* BeZn2S3 (P3m1): r²SCAN calculated largest energy gap near the Fermi level 3.403 eV, calculated energy of the lowest unoccupied state relative to the highest occupied state 3.403 eV
* Bi2In2As3Br3 (Cm), sheet, 1 layer: HSE06@PBE calculated min. direct gap 1.251 eV
* (001) rutile-type VF2 surface, 4.9 Å thick film: PW91 net magnetization 1.00 μB/atom
* GeSi2O6 (C222, orthorhombic): rigid-ion Morse (force field) atomic volume 14.9 Å³ per atom